DFT results

When MnV2O4 (Fd-3m) is measured, the saturation moment per atom is 0.293 μB (spinel). cubic MnV₂O₄ was studied in LDA, where its magnetization M equals 0.4 Bohr magnetons per atom.

Within PBEsol, L21-Ni₂TiAl is found to have a magnetization M of 0.0 Bohr magnetons per atom.

lanthanum copper manganese sulfide (La₄Cu₆MnS₁₀) [P-1, No. 2] was studied in HSE06 (remark: in its own antiferromagnetic order), where its magnetization M equals 0.0 Bohr magnetons per atom.

CeVO4 [I41/amd] was studied in r2SCAN+D4 (remark: in its own antiferromagnetic order), where its magnetization M equals 0.0 Bohr magnetons per atom.

Within PBE0, tetragonal gadolinium dicarbide (remark: in its own antiferromagnetic order) is found to have a magnetization M of 0.0 Bohr magnetons per atom.

Within revPBE, rutile MnF2 [P42/mnm] (remark: in its own antiferromagnetic order) is found to have a magnetization M of 0.0 Bohr magnetons per atom.

spinel cadmium dichromium tetraoxide [Fd-3m, No. 227] was studied in rVV10 (remark: in its own antiferromagnetic order), where its magnetization M equals 0.0 Bohr magnetons per atom.

CuCd(SeO₃)₂ [P2₁/c, No. 14] was studied in r2SCANh (remark: in its own antiferromagnetic order), where its magnetization M equals 0.0 Bohr magnetons per atom.

Experimentally, NiFe2O4 (spinel, Fd-3m) has a saturation moment per atom of 0.343 μB. inverse spinel NiFe2O4 [Imma] was studied in r2SCAN, where its magnetization M equals 0.3 Bohr magnetons per atom.

full-Heusler Ru₂MnGe was studied in SCAN (remark: in its own antiferromagnetic order), where its magnetization M equals 0.0 Bohr magnetons per atom.

Within revPBE+D3, zirconium germanide (Zr₅Ge₃) [P6₃/mcm, No. 193] is found to have a magnetization M of 0.0 Bohr magnetons per atom.

uranium ruthenium silicide (URu₂Si₂) [I4/mmm, No. 139] was studied in PBE0, where its magnetization M equals 0.5 Bohr magnetons per atom.

K₂FeGe₃Se₈ [P2₁, No. 4] was studied in r2SCAN0, where its magnetization M equals 0.0 Bohr magnetons per atom.

Within r2SCAN0, KEuGeS4 [P21] is found to have a magnetization M of 0.9 Bohr magnetons per atom.

Within PBE, B20 cobalt monosilicide [P2₁3, No. 198] is found to have a magnetization M of 0.0 Bohr magnetons per atom.

Tl2CeP2S7 [P21/c] was studied in vdW-DF2 (remark: in its own antiferromagnetic order), where its magnetization M equals 0.0 Bohr magnetons per atom.